## monoclinic HfO2 in P21/c, Ca on Hf's site next to Ta on Hf's site, charge -1
r2SCAN meta-GGA results
Bader charge of Hf (mean over 2 atoms 4.4 Å from the defect's centre): 2.65 e
Bader charge of Hf (one atom 4.5 Å from the defect's centre): 2.65 e